{"formula": "orthorhombic vanadium iridium silicide (V12IrSi3)", "sg": "Pmmm, #47", "xc": "DFT-r2SCAN", "electronic density of states N(E_F) with SO coupling [per eV per atom]": 0.96, "cohesive energy with SOC [eV/atom]": 5.27}
{"formula": "tetragonal platinum gallium antimonide (Pt6GaSb)", "sg": "P4/mmm, #123", "xc": "DFT-r2SCAN", "electronic density of states N(E_F) with SO coupling [per eV per atom]": 0.44}
{"formula": "hexagonal calcium gold zinc phosphide (Ca2AuZn2P3)", "sg": "P63/mmc, #194", "xc": "DFT-r2SCAN", "electronic density of states N(E_F) with SO coupling [per eV per atom]": 0.04}
{"formula": "CaPtZnGa2", "sg": "Imm2", "xc": "DFT-r2SCAN", "electronic density of states N(E_F) with SO coupling [per eV per atom]": 0.44}